crystal & symmetry & system & functional & magnetic moment [μB/atom] \\
\hline
ZrTiCu2 & P4/mmm & (110) surface, 8.9 Å film & DFT (PBEsol) & 0.01 \\